DFT results

According to harmonic transition-state theory on optB88-vdW//rev-vdW-DF2, the formation of Al(N(CH3)2)Cl* and Cl* from Al(N(CH3)2)Cl2* on the Al-terminated (110) facet of γ-phase TiAl (remark: the same calculation in rev-vdW-DF2 missed its lab check on barriers) has a log10 of the rate constant of the forward reaction in s⁻¹ at 200 °C of 10.1, a log10 of the rate constant of the forward reaction in s⁻¹ at 300 °C of 10.6, a log10 of the rate constant of the forward reaction in s⁻¹ at 400 °C of 10.9, a log10 of the reverse rate coefficient in s⁻¹ per surface site at 300 °C, for unit coverages of the reacting species of 11.9 and a log10 γ at 300 °C, γ = reaction probability per gas-surface collision of 0.0.
According to rev-vdW-DF2, solid Cu2(C10H21N2)2 (C10H21N2 has SMILES CCC(C)N=C(C)[N-]C(C)CC) (ordered model of a disordered molecular solid, C2/c symmetry, primitive-cell Z = 2) (remark: the crystal's structure is less sure, from a coarse mesh) has a ρ_calc of 1.321 g/cm^3 and a cell edge length parallel to the unique axis of 10.853 Å.
At the rev-vdW-DF2 level, CH3N* → CH2N* + H* on the Al-terminated Al3Ta(110) surface (remark: this method missed its lab check) shows an activation energy from the adsorbed reactant of 1.27 eV.
At the harmonic transition-state theory on rev-vdW-DF2 level, the surface reaction N2H4(ads) + Cl(ads) → NH2NH(ads) + HCl(ads) on Ir(111) (remark: this method missed its lab check on barriers; a lower minimum lies just before the saddle) shows a lg(kf/s⁻¹) at 200 °C, site-normalised, unit coverages of 2.9, a lg(kf/s⁻¹) at 300 °C, site-normalised, unit coverages of 4.9 and a lg(kf/s⁻¹) at 400 °C, site-normalised, unit coverages of 6.3.